First-principles data

Q: What does DFT-LDA give for the (201) surface of Sc2Au (space group Pnma)?
A: The specific surface energy is 1.60 J/m2.

Task: estimate the r2SCAN+rVV10 result for the (110) surface of Ni (space group Fm-3m).
Answer: specific surface energy 2.91 J/m2
Measurements on Ni (fcc, Fm-3m) find a mean surface energy of 1.8 J/m².

Q: What does r2SCAN meta-GGA give for the (111) surface of LiOsSc$_2$ (space group Fm-3m) (another termination)?
A: The specific surface energy is 1.34 J/m2.

Task: estimate the r2SCAN+rVV10 result for the (110) surface of Au$_2$ZnZr (space group Fm-3m).
Answer: specific surface energy 1.66 J/m2